{"formula": "two-layer ZrGeTe", "xc": "r2SCAN+rVV10", "out-of-plane interlayer force constant per unit area [GPa/nm]": 40.7, "shear-mode force constant per unit area [GPa/nm]": 45.3, "interlayer gap between outermost atomic planes [Å]": 2.87}
{"formula": "bilayer MgAl2S4", "xc": "r2SCAN+rVV10", "out-of-plane interlayer force constant per unit area [GPa/nm]": 43.3, "shear-mode force constant per unit area [GPa/nm]": 12.0, "interlayer gap between outermost atomic planes [Å]": 3.25}
{"formula": "bilayer Co(OH)2", "xc": "r2SCAN+rVV10", "remark": "this method failed a lab check: normal stiffness", "out-of-plane interlayer force constant per unit area [GPa/nm]": 176}
{"formula": "two-layer VOBr2", "xc": "r2SCAN+rVV10", "remark": "this method failed a lab check: normal stiffness", "out-of-plane interlayer force constant per unit area [GPa/nm]": 45.2}